MnP-type FeP (space group Pnma); r2SCAN; net moment 0.0 μB per atom
wolframite-type magnesium tungsten oxide (space group P2/c); r2SCAN; net moment 0.0 μB per atom
monoclinic In2AgSbTe2 (space group Cm); r2SCAN+rVV10; net moment 0.0 μB per atom
SrCa7Zn8O16 (space group Cm); r2SCANh; net moment 0.0 μB per atom
triclinic MoTe6O6F30 (space group P-1); r2SCAN+D4; net moment 0.0 μB per atom
B19 IrMo; r2SCAN; net moment 0.0 μB per atom
triclinic Ru3MnBa12O28 (space group P1); r2SCAN (remark: the magnetic order is undecided); net moment 0.1 μB per atom
Ag2BeSiSe4 (space group I-4); r2SCAN+rVV10; net moment 0.0 μB per atom
L12 ScAl3 (space group Pm-3m); r2SCAN; net moment 0.0 μB per atom
orthorhombic Co2VB4 (space group Immm); r2SCAN; net moment 0.0 μB per atom
tetragonal RuTh3Te2 (space group P4/mmm); r2SCAN+rVV10 (remark: the magnetic order is undecided); net moment 0.2 μB per atom
monoclinic cesium tetratitanate (space group C2/m); r2SCAN; net moment 0.0 μB per atom
orthorhombic W2Si (space group Fddd); r2SCAN-L; net moment 0.0 μB per atom
orthorhombic Ga3Ca2Ge (space group Pmm2); r2SCAN+rVV10; net moment 0.0 μB per atom
rhombohedral In2GeTe (space group R-3m); r2SCAN+rVV10; net moment 0.0 μB per atom
dzharkenite (iron diselenide); r2SCAN; net moment 0.0 μB per atom
monoclinic Os2Mg3Nd4 (space group P2/m); r2SCAN (remark: 4f moments left out); net moment 0.0 μB per atom
tetragonal BiLa2 (space group I4/mmm); r2SCAN+rVV10; net moment 0.3 μB per atom
CaPr2Te4 (space group I-42d); r2SCAN+rVV10 (remark: 4f moments left out); net moment 0.0 μB per atom
orthorhombic Ni2LiO4 (space group Imma); r2SCAN+U; net moment 0.1 μB per atom
orthorhombic AlCuTeS (space group I212121); HSE06; net moment 0.0 μB per atom
orthorhombic BaTe2O6 (space group Cmcm); r2SCAN+rVV10; net moment 0.0 μB per atom
orthorhombic GaSr3P3 (space group Cmce); r2SCAN; net moment 0.0 μB per atom
monoclinic Al2GaAg8 (space group P21/m); r2SCAN; net moment 0.0 μB per atom
hexagonal In3Ni2Sc3 (space group P-62m); r2SCAN; net moment 0.0 μB per atom
tetragonal Ga5PtLu (space group P4/mmm); r2SCAN; net moment 0.0 μB per atom
ScMoN2 (space group P63/mmc); r2SCAN; net moment 0.0 μB per atom
Rb2CuTaS4 (space group Fddd); r2SCAN; net moment 0.0 μB per atom
orthorhombic NiNa2P2 (space group Cmcm); r2SCAN; net moment 0.0 μB per atom
rhombohedral BaPbB2O6 (space group R-3); HSE06; net moment 0.0 μB per atom
hexagonal Al3FeTa2 (space group P63/mmc); r2SCAN; net moment 0.0 μB per atom
Hf2ZrN4 (space group Pnma); r2SCAN+rVV10; net moment 0.0 μB per atom